First-principles data

| Formula | Symmetry | System | Method | Remark | Result |
|---|---|---|---|---|---|
| monoclinic CSi₅ | C2/m | boron substituting for silicon (site 1 of 3), doped with 2.5% boron | vdW-DF-cx | - | density of states within about 0.4 eV of the Fermi level 0.098 states/eV per atom |
| NbC | I4/mmm | under +1.6% of biaxial strain in the (001) plane | DFT-PBE | - | density of states within about 0.4 eV of the Fermi level 0.389 states/eV per atom |
| monoclinic ZrSnSe₄ | P2/m | - | DFT (LDA) | - | density of states within about 0.4 eV of the Fermi level 0.273 states/eV per atom |
| epsilon-zirconium dihydride | I4/mmm | nitrogen substituting for hydrogen, 1 of 32 replaced | DFT (LDA) | - | density of states within about 0.4 eV of the Fermi level 0.307 states/eV per atom |
| trigonal PdNiP | P31m | neutral carbon interstitial defect, calculated in a cell of 27 atoms | DFT-PBEsol | - | density of states within about 0.4 eV of the Fermi level 0.535 states/eV per atom |
| tetragonal Ta₂Se | P4/nmm | hafnium substituting for tantalum (8-fold site), 1 of 16 replaced | r²SCAN+D3(BJ) | - | density of states within about 0.4 eV of the Fermi level 0.452 states/eV per atom |
| fluorite protactinium dioxide | - | - | DFT-r2SCAN | - | density of states within about 0.4 eV of the Fermi level 0.904 states/eV per atom |
| HfZr4TiN6 | Cm | O substituting for N (site 3 of 6), 1 in 18 | DFT-r2SCAN | - | density of states within about 0.4 eV of the Fermi level 0.294 states/eV per atom |
| B1 hafnium mononitride | - | - | LAK | - | density of states within about 0.4 eV of the Fermi level 0.282 states/eV per atom |
| L12 AgPt3 | Pm-3m | - | DFT-PBE | - | density of states within about 0.4 eV of the Fermi level 0.928 states/eV per atom; Drude plasma energy (mean over directions) 6.362 eV; resistivity times mean free path, ρλ (mean over directions) 6.843 10⁻¹⁶ Ω m²; energy of mixing from Pt and Ag in the Fm-3m structure 32.88 meV/atom |
| tetragonal BeNi | P4/mmm | -0.8% biaxial strain in the (001) plane | DFT-PBEsol | doubtful | density of states within about 0.4 eV of the Fermi level 0.377 states/eV per atom |
| TaNbC2 | P3m1 | neutral Ta vacancy, 36-atom cell | RPBE | - | density of states within about 0.4 eV of the Fermi level 0.587 states/eV per atom |